ordered TiTe1.5S0.5, freestanding sheet by revPBE → work function 4.76 eV